Crystal; Space group; System; Method; Lattice parameter along the a axis [Å]; b lattice parameter [Å]; c lattice constant [Å]; Mass per unit volume [g/cm3]; Mean NN distance [Å]; Distance from oxygen to the closest atom in its first coordination shell [Å]
Cs2O6IBr; Cm; -1% equibiaxial strain in (001); PBEsol; 6.477; 6.391; 9.374; 4.868; 2.033; 1.678